compound  symmetry  system  functional  remark  electron affinity [eV]
ordered Mg0.2Cd0.8S(100) slab  #119  thickness t = 8.2 Å  HSE06 hybrid DFT  -  3.8
Rb2CdF2Cl2  I4/mmm  (100) surface, 4.6 Å film  HISS  -  1.7
orthorhombic LaYO3  Pnma  (100) surface, 12.1 Å film  DFT-LDA  -  2.4
Mn2O8SnSr2(110) slab  #12  thickness t = 5.2 Å  r2SCAN meta-GGA  -  3.3
CaMgSi2P4  I-4  (100) surface, 12.6 Å film  optB88-vdW  -  4.6
Mg2SeTe  P4/mmm  (110) surface, 11.4 Å film  mBEEF  -  3.9
CdSe3Zn2(010) slab  #9  thickness t = 18.4 Å  r2SCAN meta-GGA  -  4.1
AlGaS3(010) slab  #62  thickness t = 7.1 Å  DFT-LDA  -  4.1
AlO3Y(110) slab  #26  thickness t = 11.8 Å  r2SCAN meta-GGA  -  2.0
CaF6GaLi(11-20) slab  #149  thickness t = 10.2 Å  r2SCAN+D3(BJ)-ATM+SOC  -  2.7
Br2K4O(100) slab  #139  thickness t = 12.8 Å  GGA-PBEsol  -  1.6
Ga3In3SeTe5  #8  sheet, number of layers: 2  mBEEF  doubtful  3.8
Ga2O6Sr3(101) slab  #139  thickness t = 3.8 Å  r2SCAN meta-GGA  -  2.9
perovskite SrHfS3  Pnma  (100) surface, 14.1 Å film  HSE06 hybrid DFT  -  4.1
AsO2  -  P on the O site (site 1 of 3) in a sheet, substituted fraction x = 1/16  HSEsol  doubtful  6.0
KSbSr(11-20) slab  #194  thickness t = 11.5 Å  GGA-PBEsol  -  2.6
InGa4As4Sb  Imm2  (100) surface, 8.3 Å film  r2SCAN meta-GGA  -  4.0
O4PtTi(110) slab  #109  thickness t = 13.8 Å  r2SCAN+D3(BJ)  -  6.5
CoH6LiNa2(110) slab  #225  thickness t = 7.4 Å  HSE06 hybrid DFT  -  2.2
Ga3NAsSb  Cm  (010) surface, 7.6 Å film  GGA-PBEsol  -  3.9
Bi2O6Sr(10-11) slab  #193  thickness t = 6.6 Å  rev-vdW-DF2  -  6.1
InGaSe3  P21/m  sheet, 1 layer  HSE12  doubtful  4.3
BaF6Os(11-20) slab  #166  thickness t = 3.8 Å  HISS  -  3.8
Br3Cs(010) slab  #62  thickness t = 9.8 Å  HISS+SOC  -  3.5
H2SSeY2(11-20) slab  #164  thickness t = 5.6 Å  HSE06 hybrid DFT  -  2.8
GeOSr3(100) slab  #62  thickness t = 14.2 Å  GGA-PBEsol  -  1.8
clinopyroxene CaGe2O6Zn(001) slab  #15  thickness t = 10.5 Å  GGA-PBEsol  -  3.8
ClSV  #12  sheet, 1-layer  r2SCAN meta-GGA  -  5.1
S2Zr(100) slab  #11  thickness t = 19.2 Å  r2SCAN+rVV10  -  4.9
CaO2(001) slab  #71  thickness t = 9.1 Å  GGA-PBEsol  -  2.1
Br2Cl4K2S(101) slab  #87  thickness t = 5.7 Å  r2SCAN meta-GGA  -  4.3
orthorhombic perovskite AlO3Sc(100) slab  -  thickness t = 5.2 Å  r2SCAN meta-GGA  -  2.5